First-principles data

With TPSS, we obtain for BaPtSn (space group P-6m2, #187) a theoretical bandgap of 0.00 eV.
Calculations on Nb2AlN3 (space group C2/m) with PET-MAD-S 1.6 (machine-learned potential) (remark: without LO-TO splitting) yield a highest Γ-point phonon frequency of 701 1/cm.
With GGA-PBEsol, we obtain for CoO (cobaltous oxide) (space group Cmc21, #36) a largest local spin magnetic moment μ_spin of 1.946 μB. Measurements on CoO (NaCl type) find an ordered moment of 3.8 μB (for Co, low temperature, type 2 structure, moment 11.5 deg from [001], neutron diffraction).
With PBE+D3(BJ), we obtain for CsKO (space group F-43m, #216) an electron effective mass of 0.38 mₑ.